DFT results

formula, space group, case, method, remark, result
BaAuBiSe3, P21/m, -, HSE06, doubtful: the cell's symmetry or starting geometry may have kept it from a lower structure, calculated Eg 1.35 eV
(100) Sc2Co2Si surface, No. 71, 5.6 Å thick film, LDA, doubtful: it includes the strain energy of another functional's geometry, γ_surf 2.12 J m-2
Pd3Al, No. 127, "point defect Al(Pd)[0] (12-fold site), periodic cell with 32 atoms", PBEsol, -, density of states N(E) averaged over approximately EF ± 0.4 eV 0.437 states/eV per atom
(10-10) α-nickel(II) sulfide surface, No. 194, 11.8 Å thick film, r2SCAN, -, density of states N(E) averaged over approximately EF ± 0.2 eV 0.650 states/eV per atom
A15 Nb3Pt, No. 223, "point defect Sc(Pt), sublattice concentration 1/8", MS-PBEl, doubtful: it includes the strain energy of another functional's geometry, ΔE_sub 2.53 eV
Sr3Au2Al7, C2/m, "Sn substituting for Al (7-fold site), 1 in 21", PBEsol, -, density of states N(E) averaged over approximately EF ± 0.4 eV 0.414 states/eV per atom
Cs2SrCdAs2, No. 115, -, PET-OMAD-S+D3(BJ) (machine-learned potential), -, stiffness matrix element C44 8.42 GPa; Poisson's ratio (Voigt–Reuss–Hill average) 0.296; isotropic aggregate VP 2.869 km/s; polycrystalline shear wave velocity 1.544 km/s; Debye temperature (elastic) 161.6 K
zirconium ditelluride, No. 186, "point defect Y(Zr), 25% Y doping", TM, -, density of states N(E) averaged over approximately EF ± 0.4 eV 0.383 states/eV per atom